{"compound": "lithium europium fluoride LiEuF3", "space_group": "Pm-3m", "method": "r2SCAN+U, with Eu²⁺ and U = 5 eV", "lowest empty 4f level in r2SCAN+U [eV]": 14.7, "position of the highest occupied 4f level (r2SCAN+U) [eV]": 3.7}
{"compound": "EuSO4", "space_group": "P2_1/c", "method": "r2SCAN+U, with Eu²⁺ and U = 5 eV", "lowest empty 4f level in r2SCAN+U [eV]": 13.5, "position of the highest occupied 4f level (r2SCAN+U) [eV]": 2.6}
{"compound": "EuSeO3", "space_group": "R3m", "method": "r2SCAN+U, with Eu²⁺ and U = 5 eV", "lowest empty 4f level in r2SCAN+U [eV]": 11.2, "position of the highest occupied 4f level (r2SCAN+U) [eV]": 0.3}
{"compound": "Eu2SBr2", "space_group": "P-3m1", "method": "r2SCAN+U, with Eu²⁺ and U = 5 eV", "lowest empty 4f level in r2SCAN+U [eV]": 11.4, "position of the highest occupied 4f level (r2SCAN+U) [eV]": 1.1}
{"compound": "Eu2AtF3", "space_group": "P-3m1", "method": "r2SCAN+U, with Eu²⁺ and U = 5 eV", "lowest empty 4f level in r2SCAN+U [eV]": 11.5, "position of the highest occupied 4f level (r2SCAN+U) [eV]": 0.7}
{"compound": "LaEuOF3", "space_group": "P4/nmm", "method": "r2SCAN+U, with Eu²⁺ and U = 5 eV", "lowest empty 4f level in r2SCAN+U [eV]": 12.9, "position of the highest occupied 4f level (r2SCAN+U) [eV]": 2.1}
{"compound": "EuB2O3F2", "space_group": "P6_3cm", "method": "r2SCAN+U, with Eu²⁺ and U = 5 eV", "lowest empty 4f level in r2SCAN+U [eV]": 13.7, "position of the highest occupied 4f level (r2SCAN+U) [eV]": 2.7}
{"compound": "europium zinc hydride EuZnH4", "space_group": "P2_1/m", "method": "r2SCAN+U, with Eu²⁺ and U = 5 eV", "lowest empty 4f level in r2SCAN+U [eV]": 9.6, "position of the highest occupied 4f level (r2SCAN+U) [eV]": -0.7}
{"compound": "lithium europium aluminum fluoride LiEuAlF6", "space_group": "F-43m", "method": "r2SCAN+U, with Eu²⁺ and U = 5 eV", "lowest empty 4f level in r2SCAN+U [eV]": 14.8, "position of the highest occupied 4f level (r2SCAN+U) [eV]": 3.9}
{"compound": "europium gallium selenide EuGa2Se4", "space_group": "Cccm", "method": "r2SCAN+U, with Eu²⁺ and U = 5 eV", "lowest empty 4f level in r2SCAN+U [eV]": 10.1, "position of the highest occupied 4f level (r2SCAN+U) [eV]": -0.4}
{"compound": "europium tin fluoride EuSnF6", "space_group": "Fm-3m", "method": "r2SCAN+U, with Eu²⁺ and U = 5 eV", "lowest empty 4f level in r2SCAN+U [eV]": 15.7, "position of the highest occupied 4f level (r2SCAN+U) [eV]": 4.9}
{"compound": "sodium europium chloride NaEuCl3", "space_group": "R3c", "method": "r2SCAN+U, with Eu²⁺ and U = 5 eV", "lowest empty 4f level in r2SCAN+U [eV]": 12.4, "position of the highest occupied 4f level (r2SCAN+U) [eV]": 2.1}
{"compound": "Eu2H2(BH4)Cl", "space_group": "Cm", "method": "r2SCAN+U, with Eu²⁺ and U = 5 eV", "lowest empty 4f level in r2SCAN+U [eV]": 11.7, "position of the highest occupied 4f level (r2SCAN+U) [eV]": 1.3}
{"compound": "CaEu(CO3)2", "space_group": "R-3", "method": "r2SCAN+U, with Eu²⁺ and U = 5 eV", "lowest empty 4f level in r2SCAN+U [eV]": 12.7, "position of the highest occupied 4f level (r2SCAN+U) [eV]": 2.0}
{"compound": "Eu2PBr", "space_group": "R-3m", "method": "r2SCAN+U, with Eu²⁺ and U = 5 eV", "lowest empty 4f level in r2SCAN+U [eV]": 9.4, "position of the highest occupied 4f level (r2SCAN+U) [eV]": -0.8}
{"compound": "lithium europium yttrium fluoride LiEuYF6", "space_group": "P312", "method": "r2SCAN+U, with Eu²⁺ and U = 5 eV", "lowest empty 4f level in r2SCAN+U [eV]": 15.4, "position of the highest occupied 4f level (r2SCAN+U) [eV]": 4.6}